Calculated properties

Within binary-encounter-Bethe (BEB) theory on Hartree-Fock orbitals with an ωB97M-V threshold, gaseous MoH2Cl3 (name: trichlorodihydridomolybdenum) (remark: not checked against measurements) is found to have a σ<sub>ion</sub> (total, electron impact, 10 eV) of 0.0573 Å².
gaseous VH(OEt)3 (name: triethoxohydridovanadium) was studied in binary-encounter-Bethe (BEB) theory on G0W0 levels//ωB97X-D3(BJ) (remark: not checked against measurements), where its σ<sub>ion</sub> (total, electron impact, 10 eV) equals 0.0827 Å², its σ<sub>ion</sub> (total, electron impact, 12 eV) equals 0.850 Å², its σ<sub>ion</sub> (total, electron impact, 15 eV) equals 3.29 Å², its σ<sub>ion</sub> (total, electron impact, 20 eV) equals 9.09 Å², its σ<sub>ion</sub> (total, electron impact, 30 eV) equals 17.8 Å² and its σ<sub>ion</sub> (total, electron impact, 50 eV) equals 25.3 Å².
gaseous Ge(SMe)4 (name: tetrakis(methanethiolato)germane) was studied in binary-encounter-Bethe (BEB) theory on Hartree-Fock orbitals with an ωB97M-V threshold (remark: not checked against measurements), where its σ<sub>ion</sub> (total, electron impact, 10 eV) equals 0.869 Å², its σ<sub>ion</sub> (total, electron impact, 12 eV) equals 2.83 Å² and its σ<sub>ion</sub> (total, electron impact, 15 eV) equals 6.56 Å².
gaseous WBr4 (name: tungsten tetrabromide) was studied in binary-encounter-Bethe (BEB) theory on G0W0 levels//ωB97X-D3(BJ) (remark: not checked against measurements), where its σ<sub>ion</sub> (total, electron impact, 10 eV) equals 0.368 Å², its σ<sub>ion</sub> (total, electron impact, 12 eV) equals 1.26 Å², its σ<sub>ion</sub> (total, electron impact, 15 eV) equals 5.16 Å², its σ<sub>ion</sub> (total, electron impact, 20 eV) equals 11.0 Å², its σ<sub>ion</sub> (total, electron impact, 30 eV) equals 17.7 Å² and its σ<sub>ion</sub> (total, electron impact, 50 eV) equals 22.0 Å².
Within binary-encounter-Bethe (BEB) theory on G0W0 levels//ωB97X-D3(BJ), gaseous LaCl2I (name: dichloroiodolanthanum) (remark: not checked against measurements) is found to have a σ<sub>ion</sub> (total, electron impact, 10 eV) of 0.0200 Å², a σ<sub>ion</sub> (total, electron impact, 12 eV) of 1.27 Å², a σ<sub>ion</sub> (total, electron impact, 15 eV) of 4.75 Å², a σ<sub>ion</sub> (total, electron impact, 20 eV) of 9.22 Å², a σ<sub>ion</sub> (total, electron impact, 30 eV) of 14.4 Å² and a σ<sub>ion</sub> (total, electron impact, 50 eV) of 17.8 Å².
Within binary-encounter-Bethe (BEB) theory on G0W0 levels//ωB97X-D3(BJ), gaseous TeH(NiPr2) (name: (diisopropylamido)hydridotellurium) (remark: not checked against measurements) is found to have a σ<sub>ion</sub> (total, electron impact, 10 eV) of 0.963 Å², a σ<sub>ion</sub> (total, electron impact, 12 eV) of 2.10 Å², a σ<sub>ion</sub> (total, electron impact, 15 eV) of 5.11 Å², a σ<sub>ion</sub> (total, electron impact, 20 eV) of 11.1 Å², a σ<sub>ion</sub> (total, electron impact, 30 eV) of 19.4 Å² and a σ<sub>ion</sub> (total, electron impact, 50 eV) of 25.4 Å².
gaseous Co(SiCl3) (name: (trichlorosilyl)cobalt) was studied in binary-encounter-Bethe (BEB) theory on Hartree-Fock orbitals with an ωB97M-V threshold (remark: not checked against measurements), where its σ<sub>ion</sub> (total, electron impact, 10 eV) equals 0.164 Å².
Within binary-encounter-Bethe (BEB) theory on G0W0 levels//ωB97X-D3(BJ), gaseous Mo(NtBu)2(OH)2 (name: bis(tert-butylimido)dihydroxomolybdenum) (remark: not checked against measurements) is found to have a σ<sub>ion</sub> (total, electron impact, 10 eV) of 0.307 Å², a σ<sub>ion</sub> (total, electron impact, 12 eV) of 1.32 Å², a σ<sub>ion</sub> (total, electron impact, 15 eV) of 4.95 Å², a σ<sub>ion</sub> (total, electron impact, 20 eV) of 13.2 Å², a σ<sub>ion</sub> (total, electron impact, 30 eV) of 24.9 Å² and a σ<sub>ion</sub> (total, electron impact, 50 eV) of 34.7 Å².
gaseous FeF(CO)4 (name: tetracarbonylfluoroiron) was studied in binary-encounter-Bethe (BEB) theory on G0W0 levels//ωB97X-D3(BJ) (remark: not checked against measurements), where its σ<sub>ion</sub> (total, electron impact, 10 eV) equals 0.171 Å², its σ<sub>ion</sub> (total, electron impact, 12 eV) equals 0.556 Å², its σ<sub>ion</sub> (total, electron impact, 15 eV) equals 1.40 Å², its σ<sub>ion</sub> (total, electron impact, 20 eV) equals 3.87 Å², its σ<sub>ion</sub> (total, electron impact, 30 eV) equals 8.99 Å² and its σ<sub>ion</sub> (total, electron impact, 50 eV) equals 14.2 Å².
Within binary-encounter-Bethe (BEB) theory on G0W0 levels//ωB97X-D3(BJ), gaseous YH2(OH) (name: dihydrido(hydroxo)yttrium) (remark: not checked against measurements) is found to have a σ<sub>ion</sub> (total, electron impact, 10 eV) of 0.220 Å², a σ<sub>ion</sub> (total, electron impact, 12 eV) of 1.11 Å², a σ<sub>ion</sub> (total, electron impact, 15 eV) of 2.62 Å², a σ<sub>ion</sub> (total, electron impact, 20 eV) of 4.54 Å², a σ<sub>ion</sub> (total, electron impact, 30 eV) of 6.59 Å² and a σ<sub>ion</sub> (total, electron impact, 50 eV) of 8.04 Å².
gaseous WO2Br (name: bromodioxotungsten) was studied in binary-encounter-Bethe (BEB) theory on G0W0 levels//ωB97X-D3(BJ) (remark: not checked against measurements), where its σ<sub>ion</sub> (total, electron impact, 10 eV) equals 0.00634 Å², its σ<sub>ion</sub> (total, electron impact, 12 eV) equals 0.155 Å², its σ<sub>ion</sub> (total, electron impact, 15 eV) equals 1.42 Å², its σ<sub>ion</sub> (total, electron impact, 20 eV) equals 4.08 Å², its σ<sub>ion</sub> (total, electron impact, 30 eV) equals 7.55 Å² and its σ<sub>ion</sub> (total, electron impact, 50 eV) equals 10.5 Å².
gaseous HfCl3(NHtBu) (name: (tert-butylamido)trichlorohafnium) was studied in binary-encounter-Bethe (BEB) theory on G0W0 levels//ωB97X-D3(BJ) (remark: not checked against measurements), where its σ<sub>ion</sub> (total, electron impact, 10 eV) equals 0.0422 Å², its σ<sub>ion</sub> (total, electron impact, 12 eV) equals 0.376 Å², its σ<sub>ion</sub> (total, electron impact, 15 eV) equals 3.59 Å², its σ<sub>ion</sub> (total, electron impact, 20 eV) equals 10.3 Å², its σ<sub>ion</sub> (total, electron impact, 30 eV) equals 19.4 Å² and its σ<sub>ion</sub> (total, electron impact, 50 eV) equals 26.6 Å².
Within binary-encounter-Bethe (BEB) theory on G0W0 levels//ωB97X-D3(BJ), gaseous RuBr3 (name: ruthenium tribromide) (remark: not checked against measurements) is found to have a σ<sub>ion</sub> (total, electron impact, 10 eV) of 0.0446 Å², a σ<sub>ion</sub> (total, electron impact, 12 eV) of 1.03 Å², a σ<sub>ion</sub> (total, electron impact, 15 eV) of 4.14 Å², a σ<sub>ion</sub> (total, electron impact, 20 eV) of 8.72 Å², a σ<sub>ion</sub> (total, electron impact, 30 eV) of 14.1 Å² and a σ<sub>ion</sub> (total, electron impact, 50 eV) of 17.8 Å².
Within binary-encounter-Bethe (BEB) theory on G0W0 levels//ωB97X-D3(BJ), gaseous SiMe3(iPr) (name: isopropyltrimethylsilane) (remark: not checked against measurements) is found to have a σ<sub>ion</sub> (total, electron impact, 10 eV) of 0.0133 Å², a σ<sub>ion</sub> (total, electron impact, 12 eV) of 0.579 Å², a σ<sub>ion</sub> (total, electron impact, 15 eV) of 2.77 Å², a σ<sub>ion</sub> (total, electron impact, 20 eV) of 8.17 Å², a σ<sub>ion</sub> (total, electron impact, 30 eV) of 15.7 Å² and a σ<sub>ion</sub> (total, electron impact, 50 eV) of 21.4 Å².
gaseous InBr3(py) (name: tribromo(pyridine)indium) was studied in binary-encounter-Bethe (BEB) theory on Hartree-Fock orbitals with an ωB97M-V threshold (remark: not checked against measurements), where its σ<sub>ion</sub> (total, electron impact, 10 eV) equals 0.0849 Å² and its σ<sub>ion</sub> (total, electron impact, 12 eV) equals 1.72 Å².
Within binary-encounter-Bethe (BEB) theory on G0W0 levels//ωB97X-D3(BJ), gaseous IrH(CO)2 (name: dicarbonylhydridoiridium) (remark: not checked against measurements) is found to have a σ<sub>ion</sub> (total, electron impact, 10 eV) of 0.526 Å², a σ<sub>ion</sub> (total, electron impact, 12 eV) of 1.50 Å², a σ<sub>ion</sub> (total, electron impact, 15 eV) of 2.95 Å², a σ<sub>ion</sub> (total, electron impact, 20 eV) of 5.64 Å², a σ<sub>ion</sub> (total, electron impact, 30 eV) of 9.64 Å² and a σ<sub>ion</sub> (total, electron impact, 50 eV) of 12.9 Å².